Formula & Case & Method & Remark & Result \\
\hline
dissociation of adsorbed CoH(PF$_{3}$)$_{4}$ into adsorbed Co(PF$_{3}$)$_{4}$ and H on Co/Si-terminated CoSi(100) with 5.1 preadsorbed P atoms per nm² & 1.56 nm² cell & harmonic transition-state theory on optB88-vdW//rev-vdW-DF2 & the same calculation in rev-vdW-DF2 missed its lab check on clean surfaces' barriers; the surface itself rearranges & log10 of the backward rate constant in s⁻¹ (300 °C, per site at unit coverages) 9.6 \\
SiHN(CH$_{2}$CH(CH$_{3}$)(O))(CH$_{3}$)$_{2}$(ads) on Ni(111) & - & rev-vdW-DF2 & - & shortest bond from adsorbate O to surface Ni 1.96 Å; shortest bond from adsorbate Si to surface Ni 2.16 Å; longest C-C bond length within the adsorbate 1.53 Å; C-O bond length within the adsorbate 1.43 Å; longest C-N bond length within the adsorbate 1.49 Å; N-Si bond length within the adsorbate 2.15 Å \\
CH$_{2}$CH$_{2}$NCH$_{2}$* → C$_{2}$H$_{4}$* + CH$_{2}$N* on Al-terminated Ni$_{2}$Al$_{3}$(10$\bar{1}$1) & - & optB88-vdW//rev-vdW-DF2 & the same calculation in rev-vdW-DF2 missed its lab check & activation barrier from the adsorbed reactant 0.89 eV \\
gas-phase ligand-exchange reaction Mo(N(CH$_{3}$)$_{2}$)4 + AlH$_{3}$ → MoH(N(CH$_{3}$)$_{2}$)3 + AlH$_{2}$(N(CH$_{3}$)$_{2}$) & - & PBE0-D3(BJ)//ωB97X-D3(BJ) & not checked against measurements & transition-state enthalpy at 298 K (relative to the separated reactants, singlet path, step 1 of 2) -17.8 kJ/mol \\
Si3Ge (P-4m2) with Mg on 2.08% of the Si sites (7.5×10²⁰ cm⁻³) & ordered alloy, periodic array of neutral dopants, site beside 2 Si and 2 Ge, at the undoped r2SCAN lattice, site symmetry mm2, no spin-orbit coupling & HSE06 on r2SCAN geometries & not checked against measurements; unreliable, as the coarse k-mesh may polarize the carriers falsely; its carriers are neither clearly free nor bound & spin splitting of the conduction band edge (minority minus majority) 0.010 eV \\
zinc-blende SiGe & Ag substituting for Si, an ordered alloy, charge +1, spin 1, about Cs symmetry, nucleus: Si with 4 Ge at 2.37 to 2.40 Å, 4.72 Å from the atom with the most spin, mean of 2 alike & DFT-HSE06 & the isotropic part lacks core polarization & principal ²⁹Si hyperfine value (smallest in size) 0.09 MHz; principal ²⁹Si hyperfine value (middle in size) 0.83 MHz; principal ²⁹Si hyperfine value (largest in size) -5.87 MHz \\
unsupported (100) nanosheet comprising 6 cationic layers of orthorhombic Pca21-Hf$_{0.5}$Zr$_{0.5}$O$_{2}$ & polar axis c, Hf and Zr in alternate planes, with 2 H2O taken up on each face per 26 Å² cell & HSE06 on r2SCAN+rVV10 geometries & not checked against measurements; sensitive to the arrangement of H; the k-mesh can miss a band edge & electron affinity (from the bulk band edge, polarization's negative face) 1.55 eV \\
amorphous In-Ga-Zn-O (In:Ga:Zn = 3:1:1) & O atom (neighbours Zn at 1.90 Å (which has 4 O), In at 2.09 Å (3 O), In at 2.19 Å (6 O); 3.41 Å from the defect) at an O vacancy with one H 3.6 Å away (charge -1; as H on metal; the missing O was bonded to 3 In; the metals nearest to the vacant site are Ga at 1.7 Å, In at 1.7 Å, In at 2.3 Å, In at 3.1 Å and In at 3.1 Å) & DFT-r2SCAN & such values missed their lab check; a learned potential made the glass; it may ionize in a larger cell; metals trap two of the electrons, and in HSE06 such forms are almost never as stable as charge +1 & quadrupole coupling C_Q of ¹⁷O 5.08 MHz; field-gradient asymmetry η 0.66 \\
Y,F-codoped t-HfO$_{2}$ (P42/nmc) with 3.12% Y on the cation sublattice and 1.56% F on the anion sublattice & stress-free, one quasi-random Hf31YO63F cell & DFT (LDA) & not checked against measurements & mean optical permittivity 5.16 \\
germanium-doped Ga$_{2}$O$_{3}$ in the α (R-3c) phase (Ge on 6.25% of Ga sites, 2.6×10²¹ Ge atoms per cm³) & periodic array of neutral dopants, at the undoped r2SCAN lattice, no spin-orbit coupling & LAK on r2SCAN geometries & not checked against measurements & dopant scattering potential for electrons (rms matrix element times cell volume, between states 0.86 Å⁻¹ apart and 1.91 eV from the band edge) 66 eV Å³ \\
gas-phase ligand exchange Co(acac)2 + Si2H6 → CoH(acac) + CH3C(O)CHC(CH3)OSiH2SiH3 & acac: acetylacetonate & PW6B95-D3(BJ)//ωB97X-D3(BJ) & not checked against measurements; the saddle lies below the separated products & activation enthalpy at 298 K (from separated reactants, quartet path) 69.6 kJ/mol \\
reaction Pt(CH3)2(cod)(g) + 25/4 O2(g) → Pt(s) + 10 CO(g) + 13/2 H2(g) + 5/2 H2O(g) & cod: 1,5-cyclooctadiene & RPBE//rev-vdW-DF2 & this method missed its lab check, putting depositions too far uphill & electronic reaction energy -13.58 eV; reaction free energy with each gas at 1 bar (200 °C) -23.45 eV; reaction free energy with each gas at 1 bar (300 °C) -25.16 eV; reaction free energy with each gas at 1 bar (400 °C) -26.88 eV \\
amorphous In-Ga-Zn-O (In:Ga:Zn = 1:3:2) & Zn atom (bonded to 4 O; 3.86 Å from the defect) at an O vacancy holding one H (charge +1; as H on metal; the missing O was bonded to 2 Ga and 2 Zn; nearest metals Zn at 1.7 Å, Ga at 1.9 Å, Ga at 2.3 Å, Zn at 2.4 Å and Ga at 3.4 Å) & HSE06 on r2SCAN geometries & such values missed their lab check; a learned potential made the glass & quadrupole coupling C_Q of ⁶⁷Zn 37.5 MHz \\
HfO2/SiO2 on Si0.75Ge0.25(001) strained to Si & Si atom (bonded to 1 O at 1.63 Å, 1 S at 1.99 Å and 2 Ge at 2.45 to 2.46 Å; bonded to the added S; 0.1 Å into the Si0.75Ge0.25 from the Si0.75Ge0.25/SiO2 interface at the channel's lower face) at a Si dangling bond (backed by two Ge and one O) with added S (charge 0; spin moment 1 μB; 0.8 Å into the amorphous SiO2 from the Si0.75Ge0.25/SiO2 interface at the channel's lower face) in a stack & r2SCAN ΔSCF on HSE06 geometries & atoms' shifts narrowly missed their lab check; one small model of the interface; the alloy is an ordered stand-in; the mean of any spin-split line; includes a move of the unpaired electrons, which photoemission may not show; the frozen core made Si's shifts 12% too large in test molecules & core-level Si 2p binding-energy shift (relative to the mean line inside the Si0.75Ge0.25 without the defect) 0.53 eV \\
bare Co(0001) surface & recoil ejection of Co from the surface, kick 25° from the outward normal at a random open azimuth to the Co atom, which has 9 Co-Co bonds to the surface and is outermost, 0.63 nm² cell at 0 K, one trajectory after a recoil of 7.9 eV & r2SCAN molecular dynamics & - & magnetic moment within the Co's atomic spheres (at 104.24 fs) 2.51 μB; magnetic moment within the Co's atomic spheres (at 131.43 fs) 2.55 μB; magnetic moment within the Co's atomic spheres (at 169.38 fs) 2.52 μB \\
reaction Mo(CH2CHCH2)Cp(CO)2* + H* → Mo(CH2CHCH2)(CO)2* + CpH* on Mo(110) precovered with 11.4 H per nm² & 1.75 nm² cell & harmonic transition-state theory on RPBE//rev-vdW-DF2 & an adsorbed state may be short-lived; the barrier may be too high, as the path starts above the reactants' lowest state; only an estimate, as no saddle converged; may be too fast, as any rise to the separated fragments isn't counted & log10 of the forward rate constant in s⁻¹ (200 °C, per site at unit coverages) -12.2; log10 of the forward rate constant in s⁻¹ (300 °C, per site at unit coverages) -7.5; log10 of the forward rate constant in s⁻¹ (400 °C, per site at unit coverages) -4.2 \\